DFT results

| crystal | space group | theory | remark | result |
|---|---|---|---|---|
| V3ZrHf2N6 | P-62m, #189 | PET-OMat-S (machine-learned potential) | - | lowest zone-center optical phonon frequency (negative if imaginary) 156.9 cm-1 |
| Sn3VSe8 | P2/m, #10 | rev-vdW-DF2 | - | total magnetic moment per atom 0.07 μ_B/atom |
| YPd2Mg3 | P6/mmm | r²SCAN | - | density 5.194 g/cm3; average distance from each atom to its closest neighbor 2.799 Å; lattice parameter along the a axis 5.667 Å; unit-cell edge length c 4.307 Å; average of the 6 shortest interatomic distances from the Pd site 2.704 Å |
| AlPd6Sb | Amm2, #38 | HSE06 | doubtful: it includes the strain energy of another functional's geometry | configurational energy (P4/mmm ordering taken as zero) 1.457 meV/atom |